initially bare Si(111), with adatoms and rest atoms (2×2), after adsorbing 10.4 H per nm², removal of one surface atom as SiH3(g), 1.53 nm² cell
functional: rev-vdW-DF2//r2SCAN+rVV10
remark: not checked against measurements; a rebuilt layer, which a real surface needn't reach; an upper bound
lowest-energy removal cost among the sites examined, any ligands taken off the surface: 3.07 eV